Simulation summary

Q: What does r2SCAN+D3(BJ) give for a two-dimensional crystal of MoReS3Se [Cm] (3L)?
A: The mean density of states in a window of roughly ±0.2 eV centred on E_F is 0.473 states/eV per atom.

Q: What does PBEsol give for CuAuSn [I4/mmm]?
A: The mean density of states in a window of roughly ±0.2 eV centred on E_F is 0.295 states/eV per atom.

Task: estimate the HSEsol result for SrGa5(11-20) surface [P6/mmm] (9.1 Å thick layer) (remark: doubtful).
Answer: mean density of states in a window of roughly ±0.2 eV centred on E_F 0.428 states/eV per atom

Q: What does r2SCAN+rVV10 give for the (100) surface of LaCoGeN [P4/nmm] (9.6 Å film)?
A: The mean density of states in a window of roughly ±0.2 eV centred on E_F is 0.449 states/eV per atom.

Q: What does r2SCAN+SOC give for Ti4SiC2Sb(11-20) surface [P-6m2] (7.8 Å thick layer)?
A: The mean density of states in a window of roughly ±0.2 eV centred on E_F is 0.460 states/eV per atom.

Task: estimate the PBEsol result for RuRhCoAl3(11-20) surface [P3m1] (8.3 Å thick layer).
Answer: mean density of states in a window of roughly ±0.2 eV centred on E_F 0.714 states/eV per atom

Q: What does PBEsol give for Sr2YS3 [P-3m1]?
A: The mean density of states in a window of roughly ±0.2 eV centred on E_F is 0.243 states/eV per atom, the isotropic shear modulus μ (Hill approximation) is 43.50 GPa, the Young's modulus E in the Hill approximation is 107.5 GPa, the elastic tensor component C11 is 121.5 GPa, the elastic tensor component C12 is 33.05 GPa and the elastic tensor component C13 is 46.82 GPa.

Q: What does r²SCAN give for Ba2Pd6CuP(11-20) surface [R-3m] (13.6 Å thick layer)?
A: The mean density of states in a window of roughly ±0.2 eV centred on E_F is 0.363 states/eV per atom.

Q: What does HSE06 give for Au2Cu3InSn6(11-20) surface [R-3] (3.7 Å thick layer) (remark: doubtful)?
A: The mean density of states in a window of roughly ±0.2 eV centred on E_F is 0.224 states/eV per atom.

Q: What does HSE06 give for the (100) surface of Sr2In2Al [C2/m] (10.4 Å film)?
A: The mean density of states in a window of roughly ±0.2 eV centred on E_F is 0.694 states/eV per atom.

Task: estimate the PBEsol result for YCoSi(100) surface [P4/nmm] (7.8 Å thick layer).
Answer: mean density of states in a window of roughly ±0.2 eV centred on E_F 0.617 states/eV per atom

Task: estimate the HSE06 result for ZrAg4 [I4/m].
Answer: mean density of states in a window of roughly ±0.2 eV centred on E_F 0.324 states/eV per atom